| Compound | Case | Theory | Remark | Hf 4f7/2 binding energy (referenced to the vacuum level of the adsorbate-free surface, calibrated to one measured line) [eV] |
|---|---|---|---|---|
| amorphous HfO2 with 6.7 OH per nm² | surface Hf atom (bonded to 6 O, and to N of the adsorbate; 1.4 Å below the adsorbate-free surface's top heavy atom) beside intact adsorbed Zr(NMe2)4, coverage 0.84 per nm² | r2SCAN ΔSCF on r2SCAN+rVV10 geometries | its lab check passed, but had no case like this; one small patch, and a learned potential made the glass; its calibration, in a metal, may not carry over; at best metastable, as a reacted form is lower; a bond of the surface opens; less sure for a transition metal in a compound | 21.08 |
| α-cristobalite SiO₂(101) at a surface fluorine coverage of 4.9 nm⁻² | Hf atom (bonded to 4 Cl, and to F of the surface) of intact adsorbed HfCl4, adsorbate coverage of 0.61 per nm² | r2SCAN ΔSCF on r2SCAN+rVV10 geometries | its lab check passed, but had no case like this; its calibration, in a metal, may not carry over; less sure for a transition metal in a compound | 23.68 |
| β-Si3N4(10-10) with 4.5 NH2 and 4.5 NH per nm² | Hf atom (in Cl3Hf; bonded to 3 Cl, and to 2 N of the surface) of the adsorbed product of the step N-H* + HfCl4 → N-HfCl3* + HCl, coverage 0.76 per nm² | PBEsol ΔSCF on r2SCAN+rVV10 geometries | its lab check passed, but had no case like this; its calibration, in a metal, may not carry over; the product may have lower forms; less sure, as electrons probably drifted into a level that the hole pulls down; less sure for a transition metal in a compound | 20.75 |